DFT results

bare Cu(111), surface Cu atom (bonded to 2 H and 9 Cu; 0.1 Å above the adsorbate-free surface's top heavy atom) beside the adsorbed product of the step SiH2* → SiH* + H* (earlier: SiH4 dissociates at its bond to H, then the fragment gives H to the face), coverage 1.14 per nm² by r2SCAN+rVV10 (remark: the product may have lower forms) => shortest Cu-H bond distance 1.72 Å, longest Cu–H bond length 1.73 Å, smallest bond length d(Cu–Cu) 2.50 Å, longest Cu–Cu bond length 2.59 Å